{"formula": "clean TiN(100)", "case": "one impact of a neutral 15 eV Ar atom, impinging along the normal 0.1 Å from the top atom (N), path 0.10 Å from N at the top and 0.10 Å from Ti sunk 2.2 Å below the top, 0 K substrate", "xc": "r2SCAN molecular dynamics", "remark": "one trajectory, not a mean", "greatest depth of the Ar (below the host's highest atom, negative above it) [Å]": -1.02, "closest approach of the projectile to any N atom [Å]": 1.77, "closest approach of the projectile to any Ti atom [Å]": 2.39, "greatest recoil energy of any of the slab's Ti atoms [eV]": 3.40, "greatest recoil energy of any of the slab's N atoms [eV]": 3.30}